Calculated properties

Pt solute in molybdenum disilicide (I4/mmm, tetragonal) (chemical potentials bounded by the elemental phases or spontaneous vacancy formation, competing compounds not considered) was studied in PBEsol on r2SCAN geometries (remark: not checked against measurements; may not be converged with the cell's size; this route is in doubt), where its activation energy for interstitial diffusion at equilibrium under Mo-rich conditions, referenced to the most stable site equals 5.82 eV and its activation energy for interstitial diffusion at equilibrium under Si-rich conditions, referenced to the most stable site equals 7.06 eV.

Within rev-vdW-DF2, HNEt2 adsorbed on bare RuAl(110) (molecularly adsorbed at 1.00 per nm²) is found to have a closest bonding distance of adsorbate N to surface Ru of 2.34 angstrom.

Y-doped layered hexagonal GaN (33.3% of cation sites, layers held flat) (on a wurtzite-phase (0001) template at -1% epitaxial strain, single quasirandom Ga32Y16N48 supercell) was studied in r²SCAN (remark: not checked against measurements), where its cell length a equals 3.371 angstrom and its cell length c equals 5.423 angstrom.

Within LDA, RP Ca2HfO4 ((001) film at +2% biaxial strain, space group Pbca, the ideal Ruddlesden-Popper cell's axes a ≤ b, single domain at 0 K and fixed strain) (remark: not checked against measurements) is found to have a directionally averaged static relative permittivity ε_r of 20.1, a total (electronic + ionic) out-of-plane dielectric constant of 13.2, a zero-frequency relative permittivity along a of 23.5, a static dielectric tensor component ε_bb of 23.5 and a static permittivity parallel to the c axis of 13.2.

SiHN(C(CH3)(NCH3))(CH3) adsorbed on Sc/Si-terminated ScSi(010) (axes c < a < b) was studied in optB88-vdW//rev-vdW-DF2 (remark: the same calculation in rev-vdW-DF2 missed its lab check; the program warned about an electronic state), where its formation energy ΔE_f with respect to gaseous CH4, NH3, SiH4 and H2 equals 2.11 eV.

The bound F–vacancy pair, with the vacancy on the Ni site, in trinickel aluminide (Pm-3m, cubic) (F coordination: 1 Al + 2 Ni, vacancy E_f included, F ref.: HF with H2 evolved, Ni ref.: pure element) was studied in r2SCAN+rVV10 on rescaled r2SCAN geometries (remark: not checked against measurements; run without spin, though r2SCAN would give the crystal moments), where its energy of solution ΔE_sol (ZPE not included) equals 2.82 eV and its energy of solution corrected for zero-point vibrations using r2SCAN frequencies equals 2.75 eV.

Si vacancy in IrSi (Pnma) was studied in RPBE (remark: the same calculation in r2SCAN missed its lab check on diffusion in compounds; the perfect crystal would probably distort at 0 K; the crystal distorts easily, so it may depend on the cell; may not be converged with the cell's size), where its effective E_f of the defect in stoichiometric material at 300 °C equals 1.75 eV.

the gas-phase dissociative ionization e⁻ + OEt → HCHO + CH3⁺ + 2 e⁻ (parent molecule: ethoxyl radical) was studied in CCSD(T)//ωB97X-D3(BJ) (remark: not checked against measurements; a structure keeps a stray imaginary mode), where its thermodynamic energy threshold E_thr at 0 K equals 10.27 eV.

Within PBE0-D3(BJ)//ωB97X-D3(BJ), electron-impact ion-pair formation from gas-phase MoF(NH2) giving Mo(NH2)⁺ and F⁻ (remark: not checked against measurements) is found to have a thermodynamic energy threshold E_thr at 0 K of 9.01 eV.

The reaction [C4H9O3P]H* + MoCl5 → [C4H9O3P]MoCl4* + HCl at a full inhibitor layer of butylphosphonic acid (bound by BuPO3H2 → PC4H10O3* + ½ H2; 5.4 per nm²) on pristine Cu(111) (10 Pa gas pressure, 1.48 nm² cell) was studied in transition-state theory on r2SCAN+rVV10 (remark: not checked against measurements; from a constrained structure, not a true saddle; the adsorbed precursor is ionized, so this holds only at about one per cell; the final products' energy is unknown; with estimated vibrations), where its log10 of the net rate per site in s⁻¹ at 250 °C, ignoring competing reactions equals -24.4, its log10 of the net rate per site in s⁻¹ at 400 °C, ignoring competing reactions equals -19.1 and its log10 of the net rate per site in s⁻¹ at 550 °C, ignoring competing reactions equals -15.6.

Al(CH3)3Cl* dissociation to Al(CH3)2Cl* + CH3* on Al3Ta(110)-Al was studied in rev-vdW-DF2 (remark: an earlier saddle may be higher), where its d_TS(Al-C), breaking bond equals 3.38 angstrom, its rigid-slab imaginary frequency at the first-order saddle point, given as a positive number equals 48 cm-1, its net Bader charge of the adsorbate at the transition state equals -0.83 e and its ZPE(TS) − ZPE(reactant state) equals 0.00 eV.

The In_Sn–H_i pair in rutile tin dioxide (P42/mnm, tetragonal) (charge 0, C1 symmetry, local vibrational mode: the 3rd highest of 3, a bend or wag of H across its bond to O) was studied in HSE06 at r2SCAN's lattice (remark: may lie within the host's longitudinal optical band), where its mode frequency (harmonic) equals 794 cm-1.

the gas-phase dissociation WO2(NMe2)⁺ → WO(NMe2) + O⁺ was studied in ωB97M-V//ωB97X-D3(BJ) (remark: not checked against measurements), where its dissociation energy D_0 equals 12.99 eV.

TiCl4 on Ge(110) terminated by one H atom per surface Ge atom (molecularly adsorbed at 0.74 per nm²) was studied in r2SCAN+rVV10, where its closest-contact distance between adsorbate Ti and surface H atoms not bonded to each other equals 3.06 angstrom and its largest change in Ti–Cl bond distance upon adsorption equals 0.006 angstrom.

a 3-layer stack of WS2 in AbA BcB AbA stacking (sites lettered from the bottom, anions in capitals, in an applied vertical field D/ε0, positive upward, atoms held fixed, steps are vacuum above minus below, without the applied field's own drop) was studied in rev-vdW-DF2 (remark: not checked against measurements), where its potential step ΔV under a vertical field of 2 V/nm equals 3118.5 mV.

the gas-phase reaction e + SnH2(NH3) → NH3⁺ + SnH2 + 2e was studied in CCSD(T)//ωB97X-D3(BJ) (remark: not checked against measurements), where its thermodynamic energy threshold E_thr at 0 K equals 10.92 eV.

*CH2C(OH)CHCO → *CH2C(O)CHCO + *H over Rh(111) was studied in rev-vdW-DF2 (remark: this method missed its lab check), where its activation energy (E_a) relative to the adsorbed reactant state equals 0.58 eV and its apparent activation energy relative to the gas-phase reactant equals -2.49 eV.

Within a mean-field microkinetic model on r2SCAN+rVV10//rev-vdW-DF2 (worse than guessing on published processes), thermal ALD of Ru on Ru(0001) from Ru(EtCp)(dmpd), then O3, then H2 (doses: 10 Pa for 2 s then 100 Pa for 10 s then 100 Pa for 10 s, with 5 s purges, dmpd: 2,4-dimethylpentadienyl) (remark: this model missed its lab check; the model has no sink for the precursor's carbon, so any that stays limits growth; no growth of Ru; that may be false, as this functional puts deposition too far uphill) is found to have a net per-cycle Ru growth at 200 °C of 0.023 atoms/nm².

Within DD-PBE0, a doubly H-occupied O vacancy in amorphous indium gallium zinc oxide (In:Ga:Zn = 3:2:1) (averaged across sites) (remark: a learned potential made the glass; not checked against measurements; in r2SCAN it would probably ionise first at some sites; a larger cell would probably lower r2SCAN's barrier at some sites) is found to have a H2 formation barrier from two metal-bound H (lowest single hop, charge state 0) of 1.37 eV.

One NH3 molecule in organosilicate glass (SiCOH) with two methyl groups to three Si (modelled as Si27C18O45H54) (at one cell's lowest site, centred 2.44 Å from the nearest atom of the undisturbed glass, closest contact H to H 2.39 Å) was studied in r2SCAN on r2SCAN+rVV10 geometries (remark: not checked against measurements; the glass is a bond-switching model), where its solution energy (relative to the free gas, negative if bound) equals -0.20 eV.

A Zn atom (neighbours O at 1.94, 1.95 and 2.06 Å; nearest metal Zn at 2.85 Å; 1.8 Å from the defect) at an O vacancy (charge +1; the missing O was bonded to 1 In, 1 Ga and 2 Zn; nearest metals Ga at 1.7 Å, Zn at 1.8 Å, Zn at 2.0 Å, In at 2.6 Å and Zn at 3.3 Å) in a-InGaZnO (In:Ga:Zn = 5:1:6) was studied in HSE06 on r2SCAN geometries (remark: a learned potential made the glass; this form is never the stable one in HSE06), where its atomic s spin population ρ_s in the PAW sphere equals 0.027 electrons, its p-orbital spin population in the atom's PAW sphere equals 0.037 electrons and its spin-up minus spin-down d occupation in the atom's PAW sphere equals 0.009 electrons.

Within r²SCAN, In-doped wurtzite GaN with In on 33.3% of cation sites ((0001) film, +3% epitaxial strain, one Ga32In16N48 SQS supercell) (remark: not checked against measurements) is found to have a cell length a of 3.403 angstrom and a cell length c of 5.265 angstrom.

a stack of α-In2Se3-type In2S3 (fourfold side up), α-In2Se3-type In2S3 (fourfold side down) and α-In2Se3-type In2S3 (fourfold side down) (bottom to top) in AcBbA BcCaB CaAbC stacking (stacking listed bottom to top, anions in uppercase) was studied in rev-vdW-DF2 with spin-orbit coupling (remark: not checked against measurements; rough, as the gap is nearly or fully closed), where its average electrostatic potential at the atoms of layer 2 relative to those of layer 1 (layers numbered from the bottom) equals 132.3 mV and its average electrostatic potential at the atoms of layer 3 relative to those of layer 2 (layers numbered from the bottom) equals -1144.2 mV.

The reaction O-Ru(EtCp)* + O3 → O-Ru(EtCpO3)* (oxidant's insertion; following O-H* + Ru(EtCp)(dmpd) → O-Ru(EtCp)* + Hdmpd; the grafted Ru is bonded to one O and one OH of the surface; dmpd = 2,4-dimethylpentadienyl) on hydroxylated α-cristobalite SiO2(101) with 4.9 single silanols per nm² (1.63 nm² surface cell) was studied in transition-state theory on HSE06-D3(BJ)//r2SCAN+rVV10 (remark: not checked against measurements; a spin crossing wasn't calculated; its electronic state is in doubt; one determinant describes ozone poorly), where its base-10 logarithm of the per-site rate (s⁻¹, per free site) of barrier crossing from the gas at 1 Torr and 200 °C equals 2.7, its base-10 logarithm of the per-site rate (s⁻¹, per free site) of barrier crossing from the gas at 1 Torr and 300 °C equals 2.6 and its base-10 logarithm of the per-site rate (s⁻¹, per free site) of barrier crossing from the gas at 1 Torr and 400 °C equals 2.6.

An In atom (neighbours O at 2.02, 2.15, 2.15, 2.23 and 2.37 Å; nearest metal Zn at 2.96 Å; 2.27 Å from the defect) at an O vacancy holding one H (charge 0; as H on metal; the missing O was bonded to 1 In, 1 Ga and 2 Zn; nearest metals In at 1.7 Å, In at 2.2 Å, In at 2.3 Å, Zn at 2.9 Å and Ga at 3.4 Å) in amorphous In-Ga-Zn oxide (In:Ga:Zn = 4:2:3) was studied in LAK on r2SCAN geometries (remark: not checked against measurements; a learned potential made the glass; the isotropic part lacks core polarization; this form is never the stable one in HSE06), where its isotropic hyperfine constant A_iso of ¹¹⁵In equals 469 MHz, its smallest-magnitude eigenvalue of the In-115 hyperfine matrix equals 430 MHz, its principal ¹¹⁵In hyperfine coupling constant of intermediate magnitude equals 431 MHz and its ¹¹⁵In HFCC (largest-magnitude principal component) equals 545 MHz.

substitutional N at the O site in a-InGaZnO with In:Ga:Zn = 2:1:3 (O site, originally CN = 4 with r(O–Zn) = 1.98, 2.08 Å and r(O–In) = 2.17, 2.22 Å, E_C − E_F = 0, w.r.t. ½N2 and ½O2) was studied in HISS (remark: a learned potential made the glass; not checked against measurements, and a related check on crystals missed; one site in one model), where its formation energy at charge +1 equals 6.52 eV and its formation energy at charge -1 equals 3.98 eV.

Within DD-RSH-CAM, Cd_Al in 2H-aluminum nitride (remark: this method missed its lab check) is found to have a (+/0) defect level above the top of the valence band of 0.95 eV, a (+/0) defect level below the bottom of the conduction band of 5.45 eV, a (0/-) defect level above the top of the valence band of 1.59 eV and a (0/-) defect level below the bottom of the conduction band of 4.81 eV.

Within r²SCAN, Pd on Si's site in TiSi2 (Fddd) is found to have a QTAIM atomic charge q(Pd) of -0.90 e, a Pd magnetic moment of 0.0 μ_B, a relaxation volume of 5.9 Å3, a shortest Pd-Si interatomic distance of 2.53 angstrom and a shortest Pd-Ti interatomic distance of 2.65 angstrom.

the gas-phase reaction Ga(MeCp) → Ga + MeCp was studied in a collision-limit estimate on CCSD(T)//PBE0-D3(BJ) (remark: not checked against measurements), where its upper-limit estimate of log10(k_∞ / s⁻¹) at T = 200 °C equals -21.1, its upper-limit estimate of log10(k_∞ / s⁻¹) at T = 300 °C equals -14.5 and its upper-limit estimate of log10(k_∞ / s⁻¹) at T = 400 °C equals -9.8.

Within RPBE//rev-vdW-DF2, the reaction Ni(iPr-dad)* → Ni* + iPr-dad* on Si-terminated NiSi2(111) (iPr-dad: 1,4-diisopropyl-1,4-diazabutadiene) (remark: this method puts whole depositions too far uphill) is found to have a reaction energy for separately adsorbed reactants and products of -0.56 eV.

Mo(CH3)Cl(ads) → MoCl(ads) + CH3(ads) on Mo(110) was studied in r2SCAN+rVV10//rev-vdW-DF2 (remark: this method puts whole depositions too far uphill), where its reaction energy for separately adsorbed reactants and products equals 0.06 eV.

Within LC-ωPBE-D3(BJ)/SMD//B3LYP-D4 with no outer waters, F⁻ binding to [Ga(H2O)6]³⁺ in water to give [GaF(H2O)5]²⁺ and H2O (remark: the same calculation in ωB97M-V/SMD missed its lab check; the method's mean absolute error on like measurements is 8.8 log units) is found to have a log K for binding at 25 °C of 22.6.